| Compound | System | Functional | Remark | Solute binding energy relative to a substitutional site in bulk CuAl2, negative if bound [eV] |
|---|---|---|---|---|
| Ti substituting for Cu at the (101)[010] symmetric tilt grain boundary in θ-CuAl2 | substituting for Cu 1.3 Å from the boundary plane, one solute atom per 0.92 nm² | r2SCAN | not checked against measurements; a lower structure of the clean boundary exists; the solute relaxes over 1 Å off that site | -0.43 |